We ran N12-SX on the (0 1 0) facet of Cd1 Se3 Te2 Zn4 (space group #44) (8.4 Å film) and found that its computed band gap is 2.17 eV.

When the (1 0 1) facet of Ga1 K1 Po2 (space group #140) (11.0 Å film) is calculated with r²SCAN, the computed band gap is 1.22 eV.

We ran HSE06 on the (1 1 0) facet of Ga1 In1 La2 (space group #123) (10.7 Å film) and found that its computed band gap is 0.00 eV.

We ran HSE06 on TiRhP (space group P-62m) and found that its computed band gap is 0.00 eV.

When the (11-20) facet of Bi1 F1 S1 (space group #186) (4.0 Å film) is calculated with HSE06, the computed band gap is 3.33 eV.

We ran sX-LDA on the (10-10) facet of F6 Sn1 Zn1 (space group #148) (6.0 Å film) and found that its computed band gap is 4.74 eV.

We ran r²SCAN on the (1 0 0) facet of Pt4 Rh4 W1 (space group #139) (8.2 Å film) and found that its computed band gap is 0.00 eV.

When the (1 1 0) facet of Gd2 Ge2 O7 (space group #12) (16.6 Å film) is calculated with PBEsol, the computed band gap is 3.00 eV.

When the (1 0 1) facet of Pd1 Rh4 Ta5 (space group #123) (11.2 Å film) is calculated with HSE06, the computed band gap is 0.00 eV.

We ran HSE06 on Nb1 Ru2 Ta3 (space group #38) and found that its computed band gap is 0.00 eV.

When the (11-20) facet of Cd1 Te4 Zn3 (space group #160) (4.4 Å film) is calculated with PBEsol, the computed band gap is 2.27 eV.

When the (100) surface of Nb4W5 (space group I4/mmm) (9.6 Å film) is calculated with HSE06, the computed band gap is 0.00 eV.

When the (1 0 0) facet of Ca5 Sr1 Zn6 (space group #65) (7.8 Å film) is calculated with PBEsol, the computed band gap is 0.00 eV.

When the (10-10) facet of Rh3 Zn2 Zr1 (space group #164) (11.3 Å film) is calculated with HSE03, the computed band gap is 0.00 eV.

We ran HSE06 on the (11-20) facet of Al1 Au1 C2 Nb4 (space group #187) (4.7 Å film) and found that its computed band gap is 0.00 eV.

When a sheet of Sn2Te3 (space group R-3m) (1 layer) is calculated with HSE06, the computed band gap is 0.00 eV.